First-principles data

r²SCAN gives V2MoGe in P42/mmc a G-modulus of 116 GPa, a Young's modulus E of 296 GPa, a transverse contraction ratio of 0.27, a ρ_calc of 8.09 g/cm3, a modulus of hydrostatic compression of 218 GPa and a universal anisotropy index A^U of 0.17.

r²SCAN gives Co4Al3Si in P4/mmm a G-modulus of 123 GPa, a Young's modulus E of 308 GPa, a transverse contraction ratio of 0.25, a ρ_calc of 6.45 g/cm3, a modulus of hydrostatic compression of 202 GPa and a universal anisotropy index A^U of 0.35.

r²SCAN gives manganese aluminum in Pnma a G-modulus of 74.6 GPa, a Young's modulus E of 180 GPa, a transverse contraction ratio of 0.20, a ρ_calc of 4.87 g/cm3, a modulus of hydrostatic compression of 101 GPa and a universal anisotropy index A^U of 0.71. As measured, MnAl (τ (L1_0), P4/mmm) has a density of 5.2 g/cm³.

r²SCAN predicts that Zr3Cu5 in P4/mmm has a G-modulus of 42.9 GPa, a Young's modulus E of 116 GPa, a transverse contraction ratio of 0.35, a ρ_calc of 7.78 g/cm3, a modulus of hydrostatic compression of 133 GPa and a universal anisotropy index A^U of 1.4.